{"formula": "ZnPbMg2Te4", "sg": "Cm", "xc": "vdW-DF-cx", "remark": "doubtful: this method may have relaxed the cell to another structure than the given one", "mean atomic volume [Å^3/atom]": 31.6}
{"formula": "Cu3Pt4", "sg": "R3", "xc": "EAM (force field)", "mean atomic volume [Å^3/atom]": 13.1}